Computed values

1. CsPb(BF4)3 in Cm: r2SCAN meta-GGA energy of formation -3.07 eV/atom
2. Ca₄FeN₄ in Ibca: r2SCAN meta-GGA energy of formation -0.92 eV/atom